At the DFT (r2SCAN) level, parkerite-type Rh3Bi2S2 shows an imaginary part of the interband dielectric function at 0.5 eV of 34, an imaginary part of the interband dielectric function at 0.75 eV of 36, an imaginary part of the interband dielectric function at 1 eV of 26, an imaginary part of the interband dielectric function at 1.25 eV of 24, an imaginary part of the interband dielectric function at 1.5 eV of 24 and an imaginary part of the interband dielectric function at 2 eV of 22.
At the DFT (r2SCAN) level, Ca2Ni3Ge2 (Pmma) shows an imaginary part of the interband dielectric function at 3 eV of 7.0 and an imaginary part of the interband dielectric function at 5 eV of 6.2.
According to DFT (r2SCAN), Hf2AgGa3 (Cm) has an imaginary part of the interband dielectric function at 3 eV of 16 and an imaginary part of the interband dielectric function at 5 eV of 14.
At the DFT (r2SCAN) level, NiPd4Al5 (P4/mmm, tetragonal) shows an imaginary part of the interband dielectric function at 0.5 eV of 18, an imaginary part of the interband dielectric function at 0.75 eV of 4.4, an imaginary part of the interband dielectric function at 1 eV of 2.4, an imaginary part of the interband dielectric function at 1.25 eV of 1.9, an imaginary part of the interband dielectric function at 1.5 eV of 1.4 and an imaginary part of the interband dielectric function at 2 eV of 2.7.